Calculated properties

Q: What does HSE give for Co2Bi2O7 (space group Fd-3m)?
A: The calculated E_g^dir is 0.49 eV.

Q: What does r²SCAN give for In20Ni11Tb4 (space group C2/m)?
A: The partial DOS of Tb 5d states at E_F per eV and Tb atom is 0.50, the partial DOS of Ni 3d states at E_F per eV and Ni atom is 0.49, the partial DOS of In 5s states at E_F per eV and In atom is 0.036 and the partial DOS of In 5p states at E_F per eV and In atom is 0.22.

Task: estimate the r²SCAN result for AgCuO2 (space group C2/m).
Answer: worst-axis resistivity scaling figure of merit ρ_0 × λ 302 ×10⁻¹⁶ Ω m²

Q: What does r²SCAN give for Pd3NiTiZr2As4 (space group Pm)?
A: The mean Bader atomic volume of zirconium is 13.8 Å3, the mean Bader atomic volume of titanium is 10.9 Å3, the mean Bader atomic volume of nickel is 13.2 Å3, the mean Bader atomic volume of palladium is 18.1 Å3 and the mean Bader atomic volume of arsenic is 21.0 Å3.

Q: What does r²SCAN give for Cr2MnGaN (space group Pmm2)?
A: The largest spin magnetic moment in an atom-centered sphere is 3.12 Bohr magnetons.

Q: What does r2SCAN+rVV10 give for Ga2Pb3Cl8 (space group C2/m)?
A: The mean Bader atomic volume of lead is 24.1 Å3, the mean Bader atomic volume of gallium is 24.2 Å3 and the mean Bader atomic volume of chlorine is 34.8 Å3.

Task: estimate the HSE result for HfCu2TeSeS (space group C2/m).
Answer: calculated energy band gap 1.0 eV

Task: estimate the r²SCAN result for Ru3GdB2 (space group P6/mmm).
Answer: lightness in the CIE L*a*b* color space 73, a* coordinate in CIELAB color space 9, colour coordinate b* 0.00 and C*_ab 9